α-quartz SiO2(0001) with 9.7 geminal silanol groups/nm², dosed with 5.6 HCl/nm², one impact of a neutral 25 eV Ar atom, incident along the normal, on a line that passes 1.41 Å from Cl 2.6 Å above the top and 1.92 Å from H 2.7 Å above the top, slab at 0 K, depths below the host's highest atom, negative above it; r2SCAN molecular dynamics (remark: the total energy wasn't well conserved; one trajectory, not a mean); ΔE_pot at 34 fs: 1.37 eV; ΔE_pot at 41.3 fs: 0.86 eV; ΔE_pot at 86.8 fs: 8.70 eV; ΔE_pot at 234.8 fs: 9.30 eV; ΔE_pot at 341.4 fs: 6.91 eV; ΔE_pot at 467.9 fs: 4.82 eV
pristine Mo(110), surface Mo atom (bonded to 10 Mo, and to N of the adsorbate; 0.1 Å above the adsorbate-free surface's top heavy atom) beside intact adsorbed HNEt2, θ = 0.89 nm⁻²; PBEsol ΔSCF on r2SCAN+rVV10 geometries (remark: its lab check passed, but had no case like this); EB(Mo 3d5/2) (EF = 0, calibrated to one experimental line): 227.81 eV; Mo 3d5/2 CLS relative to the substrate component: -0.09 eV